Calculated properties

When the (010) surface of orthorhombic caesium tetrachlorozincate in Pnma (top layer half a layer of Cl, then Cs2ZnCl2 and 2 Cl, from the bulk band edges) is calculated with hybrid DFT (HSE06), the ionization potential is 7.86 eV.
We ran hybrid DFT (HSE06) on the (001) surface of Y2Zr8O19 in P-4m2 (ending in O over Zr, O, O and Zr, from the bulk band edges) and found that its ionization potential is 8.37 eV.
We ran DFT (r2SCAN) on the (010) surface of KCN in Pmmn (ending in KCN over KCN, from the bulk band edges) and found that its ionization potential is 6.54 eV.
We ran DFT (r2SCAN) on the (101) surface of tetragonal Nb2RuPtSn2 in I-42d (top layer half a layer of Pt, then NbSn and Pt, from the bulk band edges) and found that its ionization potential is 4.78 eV.
When the (010) surface of marcasite-type RuSb2 in Pnnm (ending in Sb over Ru, from the bulk band edges) is calculated with hybrid DFT (HSE06), the ionization potential is 5.25 eV.
We ran hybrid DFT (HSE06) on the (001) surface of Hf2Pd2InBi in I-42d (ending in Hf2InBi over 2 Pd, from the bulk band edges) and found that its ionization potential is 4.26 eV.
When the (11-20) surface of PKU-5 (Al4B6O15) (ending in O over B, from the bulk band edges) is calculated with hybrid DFT (HSE06), the ionization potential is 9.33 eV.
We ran hybrid DFT (HSE06) on the (011) surface of orthorhombic CsSmSiS4 in P212121 (top layer half a layer of S, then half a layer of Sm, S, Si, half a layer of S and S, from the bulk band edges) (remark: 4f levels left out) and found that its ionization potential is 6.42 eV.
When the (01-15) surface of rhombohedral ordered Mg0.75Zn0.25O in R-3m (top layer half a layer of Zn, then O, from the bulk band edges) is calculated with hybrid DFT (HSE06), the ionization potential is 5.99 eV.
When the (001) surface of orthorhombic CuCrZrS4 in Imma (top layer Cu, then Cr2S4, from the bulk band edges) is calculated with hybrid DFT (HSE06), the ionization potential is 5.93 eV.
When the (110) surface of orthorhombic silver metagermanate in Cmc21 (top layer Ag, then O, from the bulk band edges) is calculated with DFT (r2SCAN), the ionization potential is 6.34 eV.
We ran DFT (r2SCAN) on the (103) surface of tetragonal bismuth oxyselenide in I4/mmm (top layer O, then Bi, from the bulk band edges) and found that its ionization potential is 4.98 eV. In experiments on Bi2O2Se (I4/mmm), the ionisation energy is 5.1 eV (n-type, valence band level).